* amorphous In-Zn mixed oxide with a molar In-to-Zn ratio of 2:1, metal with a share of the trapped electrons at interstitial H (charge -1; with two electrons trapped on metals): LAK ΔSCF on r²SCAN geometries (remark: not checked against measurements; a learned potential made the glass; most sites may ionize in a larger cell; some sites aren't minima in HSE06; most sites include a lasting rearrangement of the glass; most sites are probably less stable than at charge +1) scatter (1σ) of the core-level In 3d binding-energy shift (over 49 sites where that is In) 0.30 eV
* H-terminated Ge(001)-(2×1) except at the reaction site, reaction Ge2H6(g) → Ge2H5* + H* (dissociative adsorption; Ge2H5 goes to the Ge atom and H to the Sn atom) at the two atoms of one dimer (bare Ge and bare Sn), 2.56 nm² cell: RPBE//r²SCAN+rVV10 (remark: not checked against measurements) adsorption energy before reaction (negative if bound) 0.26 eV, reaction energy (from the separated reactants to the product) -0.61 eV